Computed values

When one impact of a neutral 4 eV Xe atom on pristine Pt(111) (projectile launched 45° from the normal, aimed to miss one top-layer platinum atom by 1.31 Å and another by 1.61 Å, 0 K substrate, depths taken from the highest host atom, negative above it) is calculated with r2SCAN molecular dynamics (remark: one trajectory, not a mean), the lattice kinetic energy of the slab at time 161 fs is 0.45 eV, the lattice kinetic energy of the slab at time 173 fs is 0.53 eV, the lattice kinetic energy of the slab at time 245 fs is 0.42 eV, the lattice kinetic energy of the slab at time 305 fs is 0.43 eV, the lattice kinetic energy of the slab at time 335 fs is 0.63 eV and the lattice kinetic energy of the slab at time 407 fs is 0.69 eV.

When one impact of a neutral 15 eV He atom on bare W(100) (incident along the normal, on a line that passes 1.19 Å from W at the top and 1.11 Å from W 1.5 Å below the top, slab at 0 K, depths below the host's highest atom, negative above it) is calculated with r2SCAN molecular dynamics (remark: one trajectory, not a mean), the lattice kinetic energy of the slab at time 16.6 fs is 0.21 eV, the lattice kinetic energy of the slab at time 20.6 fs is 0.64 eV, the lattice kinetic energy of the slab at time 23.9 fs is 0.92 eV, the lattice kinetic energy of the slab at time 24.5 fs is 1.03 eV, the lattice kinetic energy of the slab at time 33 fs is 1.26 eV and the lattice kinetic energy of the slab at time 40.7 fs is 1.06 eV.

When one impact of a neutral 25 eV Ar atom on fluorine-terminated silicon (100) in the 2×1 reconstruction (one F at each end of every dimer) (incident along the normal, on a line that passes 1.31 Å from Si 2.5 Å below the top and 0.63 Å from Si 3.9 Å below the top, slab at 0 K, depths below the host's highest atom, negative above it) is calculated with r2SCAN molecular dynamics (remark: one trajectory, not a mean), the lattice kinetic energy of the slab at time 524.6 fs is 4.47 eV.